Simulation summary

An F atom (bonded to 3 Mo of the surface) of reacted SiF4 (split into F3Si (on Mo) and F (on Mo)) on pristine molybdenum (110) substrate (coverage 0.89 per nm²) was studied in r²SCAN+rVV10 (remark: other products may be lower), where its smallest r(F–Mo) to a substrate atom equals 2.13 Å, its longest F–Mo bond length to the surface equals 2.28 Å and its vertical offset Δz from the highest non-H atom of the pre-adsorption surface equals 1.5 Å.